DFT results

[transition-state theory on HSE06-D3(BJ)//r²SCAN+rVV10] pristine amorphous HfO2, reaction [C6H6N]* + Ru(tmm)(CO)3 → [C6H6N]Ru(tmm)(CO)2* + CO (Ru(tmm)(CO)3 = tricarbonyl(trimethylenemethane)ruthenium) at a full inhibitor layer of aniline (bound by aniline → C6H6N* + H*; 1.7 per nm²), less one molecule per cell,, 1.19 nm² cell, gas at 10 Pa (remark: not checked against measurements; an unconfirmed saddle; one patch of a glass that a learned potential made; the reference layer relaxed to a lower form; with estimated vibrations): log10 of the rate constant of the reaction from the adsorbed state in s⁻¹ (250 °C) = -3.2